DFT results

crystal	space group	method	result
CaOsO3	Pnma	r²SCAN	calcium 3d density of states at the Fermi energy per eV per calcium atom 0.032; osmium 5d density of states at the Fermi energy per eV per osmium atom 1.01; oxygen 2p density of states at the Fermi energy per eV per oxygen atom 0.14
Ac2AlVO6	C2/m	r²SCAN+U	E_hull 2 meV/atom; density 8.65 g/cm^3; E_form (SOC) -3.467 eV/atom
Pr2MgGe2	P4/mbm	r²SCAN	CIELAB lightness 75; a* coordinate in CIELAB color space -1; CIELAB b* 0.00; chroma C* 1
Na2LiAlAs2	Ibam	r²SCAN	cell volume per atom 20.7 A^3/atom
FeMo3S4	P-1	r²SCAN	mean local plus induced spin moment per Fe atom 4 μ_B
CoNi5	C2/m	r²SCAN	number of electrons in occupied 3d states per Co atom 7.7; DOS-weighted average of E − E_F over occupied Co 3d states -2.94 eV; number of electrons in occupied 3d states per Ni atom 8.8; DOS-weighted average of E − E_F over occupied Ni 3d states -2.41 eV
inverse spinel diiron nickel tetraoxide	Imma	r²SCAN+U	valence band edge splitting ΔE_v between spin channels 0.65 eV; CBM offset between the two spin channels 0.67 eV
BaAgAu3	Cmcm	r²SCAN	g(E_F) 0.16 per eV per atom
CaAu2SiTe4	I222	r²SCAN+rVV10	number of electrons in occupied 5d states per Au atom 9.8; mean energy of the filled gold 5d states measured from the valence band edge -3.37 eV; number of electrons in occupied 3p states per Si atom 2.5; number of electrons in occupied 5s states per Te atom 1.8; mean energy of the filled tellurium 5s states measured from the valence band edge -11.21 eV; number of electrons in occupied 5p states per Te atom 4.5
Rh5SnAs	P4/mmm	r²SCAN	optical dielectric constant (real part, 633 nm) -1.3; ε″(633 nm) 28
AgCrZrS4	P2_1/m	r²SCAN	Cr magnetic moment 2.77 μ_B
KAg2TaSe4	Ama2	r²SCAN+SOC	valence-band spin-splitting energy 5 meV; valence-band linear Rashba/Dresselhaus spin-splitting coefficient 0.15 eV Å; spin splitting Δ_CB 17 meV
Ba3Sr2Mg3	Immm	r²SCAN	bulk modulus K 15 GPa
CsNa2NbO4	I-42m	HSE	computed smallest direct gap 5.47 eV; computed electronic band gap E_g with SOC included 5.43 eV
Y2Zn16Si	R3m	r²SCAN	Bader partial charge averaged over Y sites 1.62 e; Bader partial charge averaged over Zn sites -0.17 e; Bader partial charge averaged over Si sites -0.59 e
Bi2ZnCoO6	R3	r²SCAN+U	m_e* in the ab plane 1.7 mₑ; electron effective mass m_e* along the c direction 0.93 mₑ